First-principles data

- rhombohedral B2BaHfO6 (R-3c, #167), native O interstitial (O_i): r2SCAN with HSE06 band edges (remark: further charges may be stable) zero phonon line (electron capture at charge 0) 4.40 eV, relaxation energy (electron capture at charge 0) 4.40 eV